We ran DFT-r2SCAN on ZrTi2N3 (#187) (remark: doubtful) and found that its resistivity at 300 K is 23.0 μΩ cm.